Simulation summary

Crystal, Space group, System, Method, Remark, Result
ordered ScGa0.5Al0.5O3, No. 8, "N-for-O substitution (NO) (next to 1 Al, 1 Ga and 2 Sc), on 1 of 24 sublattice sites", DFT-PBEsol, -, net spin magnetisation per cell 1 Bohr magnetons; maximum site-projected spin moment 0.453 Bohr magnetons
Mn3 Na2 O7, No. 2, "N-for-O substitution (NO) (site 5 of 7), on 1 of 14 sublattice sites", DFT (r2SCAN), -, net spin magnetisation per cell 17 Bohr magnetons; maximum site-projected spin moment 2.847 Bohr magnetons
Ga7AlN2P6, R3m, "Zn substituting for Ga (site 2 of 7), 4.76% Zn", DFT (r2SCAN), doubtful, net spin magnetisation per cell 0.133 Bohr magnetons; maximum site-projected spin moment 0.019 Bohr magnetons
ordered Na0.5Li0.5TaO3, No. 146, "Zr-for-Ta substitution (ZrTa) (site 1 of 2), on 1 of 8 sublattice sites", DFT-PBEsol, doubtful, net spin magnetisation per cell 0.999 Bohr magnetons; maximum site-projected spin moment 0.098 Bohr magnetons
La2 Lu2 O9 Y2, No. 156, "N-for-O substitution (NO) (next to 3 La and 1 Lu), on 1 of 27 sublattice sites", DFT (r2SCAN), -, net spin magnetisation per cell 1 Bohr magnetons; maximum site-projected spin moment 0.556 Bohr magnetons
C2 Cs2 Pt1, No. 164, "Cu-for-Pt substitution (CuPt), on 1 of 6 sublattice sites", DFT-PBEsol, "doubtful: the moment doesn't fit the electron count, so bands are partly filled on this k-mesh", net spin magnetisation per cell 0.777 Bohr magnetons; maximum site-projected spin moment 0.024 Bohr magnetons
WMoS2Se2, P3m1, "neutral S-on-W antisite, 24-atom cell", DFT-PBE, -, net spin magnetisation per cell 0.000 Bohr magnetons; maximum site-projected spin moment 0.000 Bohr magnetons
Al2 In1 N3, No. 156, "Cd-for-Al substitution (CdAl) (site 2 of 4), on 1 of 12 sublattice sites", r²SCAN+D4, -, net spin magnetisation per cell 1 Bohr magnetons; maximum site-projected spin moment 0.400 Bohr magnetons
Ge3N4, I-43d, "neutral N vacancy, 28-atom cell", DFT (LDA), -, net spin magnetisation per cell 0.926 Bohr magnetons; maximum site-projected spin moment 0.189 Bohr magnetons
HfAsI, P3m1, "neutral I vacancy, under -1% of biaxial strain in the (0001) plane (on the ordered crystal's own axes), 27-atom cell", hybrid DFT (HSE06), doubtful, net spin magnetisation per cell 1 Bohr magnetons
Sn3Ge2SiN8, Pm, "neutral Sn vacancy (site 1 of 3), 28-atom cell", DFT (LDA), -, net spin magnetisation per cell 4 Bohr magnetons; maximum site-projected spin moment 0.911 Bohr magnetons
strontium lanthanum gallate (SrLaGaO4), No. 107, "neutral Sr antisite on the La site (SrLa), 35-site supercell", WC, doubtful, net spin magnetisation per cell 0.371 Bohr magnetons; maximum site-projected spin moment 0.024 Bohr magnetons